| Crystal | Symmetry | Functional | Result |
|---|---|---|---|
| hexagonal Er₅Ga₃ | P6₃/mcm, no. 193 | r2SCAN | Er–Ga nearest-neighbor distance 2.93 Å |
| trigonal Cs₂Y₂Te₃Se | P3m1, no. 156 | r2SCAN+rVV10 | average Bader volume of Cs 39.0 Å^3; average Bader volume of Y 16.4 Å^3; average Bader volume of Te 48.0 Å^3; average Bader volume of Se 40.6 Å^3 |